AgBaSbSe3 (P21/m) / r2SCAN / average volume per atom 28.4 Å³ per atom
SnTiSc2N (P4/mmm), vanadium at the scandium position, 1 in every 12 substituted / PET-OMat-S (machine-learned potential) / energy of substitution 1.46 eV
NiMnYGe2(100) surface (I-4m2), 4.0 Å slab / PBEsol / WF 3.99 eV
PtHfGe(10-10) surface (P-62m), 17.4 Å slab / r2SCAN / average DOS within approximately ±0.2 eV of the Fermi level 0.484 states/eV per atom